Computed values

Within rev-vdW-DF2, the band of the O-H stretch of OH bonded to Si (2 modes per cell) at the reacting site before the step O-H* + GaMe3 → O-GaMe2* + CH4 on α-cristobalite SiO2(101) with 4.9 single silanols per nm² (1.6 nm² cell) (remark: not checked against measurements) is found to have an IR intensity per cell from the dynamic dipole normal to the surface of 6.0 km/mol. Within r²SCAN+rVV10, the band of the Si-N stretch of NH2 bonded to Hf and Si (mixed with the motion of the slab's own bonds; 4 modes per cell) at the reacting site after the step N-HfCl3* + NH3 → N-HfCl2(NH2)* + HCl (earlier: HfCl4 binds at N-H and loses Cl as HCl) on β-Si₃N₄(0001) with surface densities of 6.0 nm⁻² for NH₂ and 6.0 nm⁻² for NH (in-plane cell area of 1.5 nm²) (remark: not checked against measurements; the product may have lower forms; less sure, as it couples to atoms that were held) is found to have an IR intensity per cell from the dynamic dipole normal to the surface of 94 km/mol. The band of the antisymmetric Hf-N stretch of N bonded to two C and Hf (mixed with the rock of CH3 bonded to N; 2 modes per cell) at the reacting site after the step Si-H* + Hf(NMe2)4 → Si-Hf(NMe2)3* + HNMe2 on (2×1)-reconstructed Si₀.₅Ge₀.₅(100) surface with each dimer atom capped by a single H (in-plane cell area of 1.2 nm²) was studied in PBEsol (remark: not checked against measurements; one random arrangement of the alloy; the product may have lower forms), where its IR intensity per cell from the dynamic dipole normal to the surface equals 0.2 km/mol. Within rev-vdW-DF2, the band of the rock of CH3 bonded to C (mixed with the C-C stretch of CH3 bonded to C; N-C stretch of CH3 bonded to N; the 3rd highest in wavenumber of 4 such; one mode per cell) at the reacting site after the step Si-H* + Hf(NEtMe)4 → Si-Hf(NEtMe)3* + HNEtMe on Si(100)-(2×1), with one H on each dimer atom (1.2 nm² cell) (remark: not checked against measurements; the product may have lower forms) is found to have an IR intensity per cell from the dynamic dipole normal to the surface of 0.4 km/mol. Within r²SCAN+rVV10, the band of the antisymmetric Mo-O stretch of O bonded to Mo (one mode per cell) at the reacting site after the step C-H* + MoO2Cl2 → C-MoO2Cl* + HCl on diamond(111), with one H on each top C atom (0.9 nm² cell) (remark: not checked against measurements; the product may have lower forms) is found to have an IR intensity per cell from the dynamic dipole normal to the surface of 0.0 km/mol. The band of the Hf-N stretch of N bonded to two C and Hf (mixed with the rock of CH3 bonded to C; rock of CH3 bonded to N; the highest in wavenumber of 3 such; one mode per cell) at the reacting site after the step O-H* + Hf(NEtMe)4 → O-Hf(NEtMe)3* + HNEtMe on Ge(100)-(2×1), with one OH and one H on each dimer, and every OH on the same side of the row (1.3 nm² cell) was studied in PBEsol (remark: not checked against measurements; the product may have lower forms), where its IR intensity per cell from the dynamic dipole normal to the surface equals 1.9 km/mol. Within r²SCAN+rVV10, the band of the rock of CH3 bonded to O (2 modes per cell) at the reacting site after the step O-H* + Hf(MeCp)2Me(OMe) → O-Hf(MeCp)2(OMe)* + CH4 on (0001)-oriented α-Al₂O₃ with a hydroxylated surface (15.3 bridging OH sites/nm²) (in-plane cell area of 1.4 nm²) (remark: not checked against measurements; the product may have lower forms) is found to have an IR intensity per cell from the dynamic dipole normal to the surface of 3.1 km/mol. The band of the O-H stretch of hydrogen-bonded OH bonded to two Hf (2 modes per cell) at the reacting site before the step O-H* + WF6 → O-WF5* + HF on hydroxylated m-HfO₂(1̄11) (2.3 terminal OH and 2.3 μ-OH per nm²) (in-plane cell area of 1.3 nm²) was studied in PBEsol (remark: not checked against measurements), where its IR intensity per cell from the dynamic dipole normal to the surface equals 92 km/mol. Within r²SCAN+rVV10, the band of the torsion of OH bonded to Ga (the 4th highest in wavenumber of 4 such; one mode per cell) on GaN(0001) with Ga on-top site coverages θ(OH) = 0.75 and θ(H₂O) = 0.25 (in-plane cell area of 1.0 nm²) (remark: not checked against measurements; the slab has an unscreened polarization field) is found to have an IR intensity per cell from the dynamic dipole normal to the surface of 1.2 km/mol. Within PBEsol, the band of the S-H stretch of SH2 bonded to Zn (the 2nd highest in wavenumber of 6 such; 3 modes per cell) on zinc-blende ZnS(110), with one H2S for each top Zn, a third of them split into SH and H (1.2 nm² cell) (remark: not checked against measurements) is found to have an IR intensity per cell from the dynamic dipole normal to the surface of 24 km/mol. The band of the torsion of OH bonded to Ta (mixed with the Ta-O stretch of OH bonded to Ta; one mode per cell) on amorphous Ta₂O₅ slab bearing 4.7 OH per square nanometer of surface (in-plane cell area of 1.3 nm²) was studied in rev-vdW-DF2 (remark: not checked against measurements; one small patch, and a learned potential made the glass), where its IR intensity per cell from the dynamic dipole normal to the surface equals 34 km/mol. Within PBEsol, the band of the scissor of NH2 bonded to Al (6 modes per cell) at the reacting site before the step N-H* + MoO2Cl2 → N-MoO2Cl* + HCl on AlN(101̄0) with NH₂ and H coadsorbed one per site on all first-layer Al and N atoms respectively (in-plane cell area of 0.9 nm²) (remark: not checked against measurements; rough, from few k-points) is found to have an IR intensity per cell summed over both in-plane directions of 11 km/mol.